Simulation summary

At the PBEsol level, Ag (+0.75% biaxial strain in the (001) plane) shows a d_max from Ag to its first coordination shell of 2.887 Å.